Compound, Symmetry, System, Method, Distance between Co and its 3 nearest C neighbours [Å], Co–C bond-stretching stiffness for each of the 3 C atoms closest to Co [eV/Å²], Distance between Co and its 3 nearest Si neighbours [Å], Co–Si bond-stretching stiffness for each of the 3 Si atoms closest to Co [eV/Å²], Cobalt–carbon separation for the 4th to 6th closest neighbouring carbon atoms [Å], Bond-stretching force constant k between Co and its 4th through 6th closest C atoms [eV/Å²]
4H-SiC, P63mc, "interstitial Co, 4H polytype, charge +1, 2 unpaired electrons", PBEsol, 2.09, 6.5, 2.13, 11.2, 2.32, 0.8